compound & space group & functional & V/N [Å³ per atom] \\
\hline
BeAlB$_6$ & Cmce, #64 & r²SCAN & 8.4 \\
Sr$_2$NbO$_4$ & I4/mmm, #139 & r2SCAN+rVV10 & 14.5 \\
SrLaTi$_2$O$_5$N & Pc, #7 & r²SCAN & 12.1 \\
Pd2AuCd & P4/mmm & r²SCAN & 16.5 \\